Calculations on the $\mathrm{H_{i}}$ defect in Mo$_{3}$Al (Pm$\bar{3}$n, cubic) (most stable site, H next to 3 Mo and 1 Al, H taken from H2 gas) with r²SCAN (remark: not checked against measurements) yield an E$_{sol}$ (no ZPE) of 0.48 eV and a solution energy E$_{sol}$ including zero-point energy of 0.56 eV.
With r2SCAN+rVV10, we obtain for the reaction Si-N + H2S → Si-SH + H-N of one molecule with one Si-N bond in hydrogenated amorphous silicon nitride (SiN:H) with 20% H (modelled as Si44N62H26) (at one 1.75 Å bond picked as typical, with the attacked Si bonded to 4 N, and the leaving N to 3 Si at angles of 112° and 124° to the bond) (remark: not checked against measurements; the glass is a bond-switching model) an E(pre-reaction complex) − E(empty glass) − E(free molecule) of 0.81 eV.
Calculations on the $\mathrm{Al_{Si}}$ defect in 4H-SiC (on the hexagonal site of Si, net spin 1 μB at charge 0 and 0 μB at charge -1) with DD-r2SCAN (remark: from an extrapolated curve; such barriers missed their lab check, and real ones can be far lower) yield a classical hole capture barrier at charge -1 from the configuration coordinate diagram of 0.03 eV and a nonradiative hole capture barrier in the Marcus approximation, charge state -1 before capture of 0.00 eV.
Calculations on layered hexagonal (held flat) ZnO with In on 4.17% of the cation sites and compensating vacancies on 2.08% of the cation sites (stress-free, one quasi-random Zn45In2O48 cell) with PBEsol (remark: not checked against measurements) yield a relative energy with respect to the wurtzite phase of 97.1 meV per formula unit.
Calculations on the gas-phase dissociative ionization e⁻ + P(NH2) → P + NH2⁺ + 2 e⁻ with B2GP-PLYP-D3(BJ)//ωB97X-D3(BJ) (remark: not checked against measurements; a ground state's spin is unsure) yield a thermochemical threshold at 0 K of 14.16 eV.
Calculations on a Ga atom (neighbours O at 1.84, 1.86, 1.90, 1.97 and 2.24 Å; nearest metal Zn at 2.95 Å; 4.84 Å from the defect) at an O vacancy (charge +1; the missing O was bonded to 2 Ga and 1 Zn; nearest metals Ga at 1.7 Å, Zn at 2.0 Å, Ga at 2.6 Å, Zn at 3.4 Å and Ga at 3.5 Å) in amorphous In-Ga-Zn oxide (In:Ga:Zn = 1:2:1) with LAK on r2SCAN geometries (remark: a learned potential made the glass; this form is never the stable one in HSE06) yield a s contribution to the local spin moment in the PAW sphere of 0.005 electrons, an α minus β p-electron population in the atom's PAW sphere of 0.004 electrons and a d contribution to the atomic spin moment inside the PAW sphere of 0.001 electrons.
Calculations on the gas-phase reaction Bi(SiH3)Cl2 → BiCl2 + SiH3 with PBE0-D3(BJ) yield an interatomic distance from bismuth to the silicon atom of the leaving ligand in the reactant of 2.680 Å, a total WMBO to the leaving ligand of 0.96, a relaxed force constant of the dissociating bond of 119 N/m, a QTAIM charge of the leaving ligand in the reactant of 0.07 e and an electronic dissociation energy to frozen fragments of 215 kJ/mol.
Calculations on an O vacancy holding two H in amorphous In-Ga-Zn oxide (In:Ga:Zn = 1:1:4) with HISS (remark: a learned potential made the glass; not checked against measurements; a larger cell would probably lower r2SCAN's barrier at some sites) yield a std. dev. over sites of the lowest activation energy E$_{a}$ for forming H$_{2}$ from two metal–hydrogen bonds in one step (charge 0) of 0.30 eV.
Calculations on the splitting of surface-bound MoOCl$_{3}$ into surface-bound MoCl$_{3}$ and one oxygen adatom on the molybdenum/silicon-terminated (110) face of tetragonal MoSi$_{2}$ with harmonic transition-state theory on RPBE//rev-vdW-DF2 (remark: no saddle, as the path falls straight to the products) yield a log₁₀ of the forward rate constant k$_{f}$ (s⁻¹) at 200 °C of 5.3, a log₁₀ of the forward rate constant k$_{f}$ (s⁻¹) at 300 °C of 6.6, a log₁₀ of the forward rate constant k$_{f}$ (s⁻¹) at 400 °C of 7.5, a log10 of the site-normalized backward rate constant in s⁻¹ at unit coverages, 300 °C of 8.0 and a reactive sticking coefficient at 300 °C (log10) of 0.0.
With harmonic transition-state theory on r2SCAN+rVV10//rev-vdW-DF2, we obtain for the reaction Ir(cyclo[CCHCHCHCH])(C2H4)2* → Ir(C2H4)2* + cyclo[CCHCHCHCH]* on Al/Ir-terminated IrAl(110) (remark: the same calculation in rev-vdW-DF2 missed its lab check on barriers) a log₁₀ of the forward rate constant k$_{f}$ (s⁻¹) at 200 °C of 2.7, a log₁₀ of the forward rate constant k$_{f}$ (s⁻¹) at 300 °C of 4.7, a log₁₀ of the forward rate constant k$_{f}$ (s⁻¹) at 400 °C of 6.1 and a log10 of the site-normalized backward rate constant in s⁻¹ at unit coverages, 300 °C of 8.1.
With ωB97M-V with measured sublimation enthalpies and rev-vdW-DF2's formation energy of the solid, we obtain for the reaction 3 Ir(acac)3(g) + 5/3 Si3H8(g) → Ir3Si5(s) + 9/2 CH3CHCH2(g) + 9 CH2CO(g) + 9/2 C2H4(g) + 9/2 CO2(g) + 20/3 H2(g) (acac: acetylacetonate) (remark: this method missed its lab check) a Δ$_{r}$H(298 K) of 7.46 eV.
With B2GP-PLYP-D3(BJ)//ωB97X-D3(BJ), we obtain for gaseous TaO(OH)3 (name: trihydroxooxotantalum) (remark: not checked against measurements) an ionisation energy (vertical) of 11.80 eV and an adiabatic ionization energy (AIE) of 10.25 eV.